Calculated properties

compound  symmetry  case  theory  remark  result
Mg4La2AuAg  Amm2  (110) surface, 8.0 Å film  r2SCAN  -  electron work function 3.5 eV
orthorhombic SnNiMg14  No. 38  neutral vacant magnesium site (site 4 of 7), 32-atom cell, chemical potentials of the pure elements  LAK  doubtful: it includes the strain energy of another functional's geometry  defect formation enthalpy ΔHf 1.0 eV
rhombohedral Al4NiRh2  No. 166  (10-11)-oriented surface, thickness t = 14.1 Å  r2SCAN  -  specific surface energy 2.1 J/m2
pyrite-type plumbic oxide  -  (110)-oriented surface, thickness t = 7.6 Å  r2SCAN  -  specific surface energy 1.1 J/m2
ScZrFeSi2  C2/m  -  r2SCAN  -  electronic density of states near the Fermi level (within about 0.4 eV) 0.609 states/eV per atom
NbIr3  Pm-3m  Si substituting for Ir, 1 in 24  HSEsol  -  electronic density of states near the Fermi level (within about 0.4 eV) 0.254 states/eV per atom
monoclinic Ta2Ti4C5  No. 12  (110)-oriented surface, thickness t = 4.4 Å  AM05  doubtful: it includes the strain energy of another functional's geometry  specific surface energy 3.4 J/m2
tetragonal Al2InTlRh8Sc4  No. 139  -  r2SCAN  -  volume per atom 16 Å³/atom
B2 RuHf  -  (110)-oriented surface, thickness t = 9.1 Å  r2SCAN  -  electronic density of states near the Fermi level (within about 0.2 eV) 0.567 states/eV per atom
monoclinic CoPb2TeO6  No. 12  neutral vacant oxygen site (site 2 of 2), 30-atom cell, chemical potentials of the pure elements  HSE06  -  defect formation enthalpy ΔHf 2.1 eV
MgYAl  P63/mmc  (10-10) surface, 17.4 Å film  SOGGA  -  electronic density of states near the Fermi level (within about 0.2 eV) 0.658 states/eV per atom
trigonal Al2LaC2  No. 164  (10-11)-oriented surface, thickness t = 11.0 Å  PBEsol+SOC  -  electron work function 2.5 eV